Within GGA-PBEsol, Ti8LiPdZn2 (space group I4/mmm) is found to have a calculated band-gap energy of 0.00 eV.